substrate-free Hf0.5Zr0.5O2 film 6 cation layers thick, cut parallel to the (101) plane of the tetragonal P42/nmc crystal, Miller indices for a 3.6 × 3.6 × 5.2 Å cell, alternating Hf and Zr planes, unpassivated, 1 Zn_Hf + 1 V_O per 45 Å² cell, dopants in the surface cation layer; PBEsol on r²SCAN+rVV10 geometries (remark: the same calculation in r2SCAN+rVV10 missed its lab check; the doped film is only metastable; the doped film is only metastable with the dopants in the middle; includes a rearrangement of a face with the dopants in the middle); ΔE_seg from the slab center, negative if favorable: -0.965 eV per Zn